ReMn3Al5Si3 [P4mm] / DFT-r2SCAN / K0 164 GPa
KVWO6 [Pnma] / DFT-r2SCAN / electronic dielectric permittivity εel (r2SCAN meta-GGA) 3.87
SmNiC2 [Amm2] / phonons alone in r2SCAN, at 300 K / mean free path of conduction electrons at room temperature with the r2SCAN meta-GGA 3.8 nm
Rb2NaSbSe2S2 [Fmm2] / r2SCAN+rVV10 / max. k_t² 13.9 % / largest e33 over all crystal orientations 0.52 C/m2 / max. clamped-film piezoelectric constant e31,f 0.81 C/m2 / maximum longitudinal piezoelectric voltage coefficient 510.9 mV m/N / maximum piezoelectric energy-harvesting FOM (e31,f)²/(ε_0ε_r) 7.4 GPa / hydrostatic piezoelectric charge coefficient 3.5 pC/N